First-principles data

According to optB88-vdW//rev-vdW-DF2, the reaction dmbd* → CH3C(CH)C(CH2)CH3* + H* on Ru(0001) (dmbd: 2,3-dimethylbutadiene) (remark: the same calculation in rev-vdW-DF2 missed its lab check) has an activation energy from the adsorbed reactant of 0.27 eV and an apparent activation barrier, referenced to the gas-phase reactant of -2.01 eV.
According to RPBE//rev-vdW-DF2, splitting of chemisorbed CH3O into adsorbed HCHO and a hydrogen adatom on Al-terminated Al3Ti(110) has an activation energy from the adsorbed reactant of 1.72 eV.
At the optB88-vdW//rev-vdW-DF2 level, the reaction Rh(chd)* → Rh* + chd* on Rh(111) (chd: 1,3-cyclohexadiene) (remark: the same calculation in rev-vdW-DF2 missed its lab check; DFT didn't follow the whole path) shows an activation energy from the adsorbed reactant of 0.67 eV.
According to rev-vdW-DF2, the reaction cyclo[CH(SiCl)CHCHCHCH]* → cyclo[CH(Si)CHCHCHCH]* + Cl* on Mo/Si-terminated tetragonal MoSi2(110) (remark: this method missed its lab check; the saddle is mainly another motion than the bond's breaking) has an activation energy from the adsorbed reactant of 0.62 eV.
At the rev-vdW-DF2 level, the reaction SiH3SiH2* → SiH3* + SiH2* on Si-terminated NiSi2(111) (remark: this method missed its lab check) shows an activation energy from the adsorbed reactant of 0.66 eV.
According to r2SCAN+rVV10//rev-vdW-DF2, the reaction MoCp(CO)2(NO)* → MoCp(CO)(NO)* + CO* on Mo(321) (remark: the same calculation in rev-vdW-DF2 missed its lab check; the barrier may be too low, as DFT didn't follow the whole path; it probably has a faster way to split) has an activation energy from the adsorbed reactant of 0.58 eV and an apparent activation barrier, referenced to the gas-phase reactant of -6.50 eV.
According to rev-vdW-DF2, the reaction OSiO* → SiO* + O* on Si-terminated C54-TiSi2(111) (remark: this method missed its lab check; the surface itself rearranges) has an activation energy from the adsorbed reactant of 0.51 eV.
At the rev-vdW-DF2 level, the reaction CF2C(O)CCO* → CFC(O)CCO* + F* on Cu(111) (remark: this method missed its lab check) shows an activation energy from the adsorbed reactant of 0.58 eV.
According to rev-vdW-DF2, the surface reaction cyclo[CH2CH2CH2CH2CH2CH2CHCH](ads) → cyclo[CH2CH2CH2CHCH2CH2CHCH](ads) + H(ads) on PtSi(011) (Si termination, b < a < c setting) (remark: this method missed its lab check) has an activation energy from the adsorbed reactant of 2.27 eV and an apparent activation barrier, referenced to the gas-phase reactant of 0.39 eV.
According to r2SCAN+rVV10//rev-vdW-DF2, the dissociation of adsorbed CH2CCH2 into adsorbed CH2CCH and H on the Al/Ir-terminated IrAl(110) surface (remark: the same calculation in rev-vdW-DF2 missed its lab check) has an activation energy from the adsorbed reactant of 0.44 eV and an apparent activation barrier, referenced to the gas-phase reactant of -1.57 eV.
At the rev-vdW-DF2 level, the reaction Al(CH3)3* → Al(CH3)2* + CH3* on Al-terminated RuAl(100) precovered with 6.5 CH3 per nm² (1.07 nm² cell) (remark: this method missed its lab check on clean surfaces' barriers; the layer rearranges into a higher form than its reference, and a lower one may exist; only an estimate, as no saddle converged) shows an activation energy from the adsorbed reactant of 1.25 eV and an apparent activation barrier, referenced to the gas-phase reactant of 0.77 eV.
According to rev-vdW-DF2, the reaction Ir(C2H4)* → Ir* + C2H4* on Ir(111) precovered with 3.9 CO per nm² (1.03 nm² surface supercell) (remark: this method missed its lab check on clean surfaces' barriers; DFT didn't follow the whole path) has an activation energy from the adsorbed reactant of 1.38 eV and a transition-state energy relative to the separately adsorbed products of 0.30 eV.